Calculated properties

| Compound | Space group | System | Theory | Result |
|---|---|---|---|---|
| monoclinic cobalt metagermanate | - | (001) surface plane, t_film = 7.4 Å | PET-OMat-S (machine-learned potential) | surface energy per unit area 1.13 J/m2 |
| Sc2Mo2C3 | C2/m | (001) surface plane, t_film = 5.2 Å | LDA | average DOS within approximately ±0.2 eV of the Fermi level 0.708 states/eV per atom |
| Cs2Li4AsSb | Pmm2 | neutral Cs vacancy (V_Cs) (16-fold site), 32-atom host supercell, chemical potentials taken from the elemental phases | r2SCAN | ΔE_f 1.75 eV |
| Hf2ZrPt3Al3 | Amm2 | - | MS2 | E_form -1.05 eV per atom |
| Hf2ZrTiSe8 | P2 | sheet, 1L | r2SCAN+D3(BJ) | theoretical minimum direct band gap 0.528 eV |
| Ti2ZnO | P21/m | neutral interstitial N (N_i), supercell size: 32 atoms | r2SCAN | average DOS within approximately ±0.4 eV of the Fermi level 0.615 states/eV per atom |
| Sc4GeS2 | P21/m | neutral Sc vacancy (V_Sc) (next to 2 Ge, 3 S and 1 Sc), supercell size: 28 atoms | HSE06 | average DOS within approximately ±0.4 eV of the Fermi level 0.450 states/eV per atom |
| Ta3Mo2Cr3N4 | P4mm | neutral Mo-on-Cr antisite (Mo_Cr) (14-fold site), supercell size: 48 atoms | r2SCAN+rVV10 | average DOS within approximately ±0.4 eV of the Fermi level 0.299 states/eV per atom; near-E_F spin polarization 5.61 %; M_tot per cell 7.851 μ_B; largest local magnetic moment (spin contribution) 2.303 μ_B |